Computed values

Within WC, the (110) surface of Co3Al [Fm-3m] (7.9 Å film) is found to have a theoretical band gap of 0.00 eV.
Within r²SCAN+D4, a sheet of monoclinic AgCNO [P2$_{1}$/m] (number of layers: 3) is found to have a theoretical band gap of 3.22 eV.
NiAg2Cu2Ir2 [Cm] was studied in BLYP, where its theoretical band gap equals 0.00 eV.
Within DFT-PBEsol, a (0001) film of GeIrZn$_{2}$ (~8 Å thick, indexed on the ordered crystal's axes) is found to have a theoretical band gap of 0.00 eV.
Within DFT-r2SCAN, the (1 1 0) surface of orthorhombic K$_{2}$Pd$_{3}$Te$_{4}$ [Fmmm] (11.4 Å thick film) is found to have a theoretical band gap of 0.00 eV.
Within DFT-r2SCAN, monoclinic As$_{3}$Ba [P2$_{1}$/c] is found to have a theoretical band gap of 1.27 eV.
Within DFT-HSE06, a (010) film of AgAu$_{2}$GeSr (~9 Å slab cut parallel to {100} of the tetragonal parent structure, with Sn occupying the outermost Ge sites) is found to have a theoretical band gap of 0.00 eV.
Within DFT-r2SCAN, Y16Sc3Al5O36 [P1] is found to have a theoretical band gap of 4.53 eV.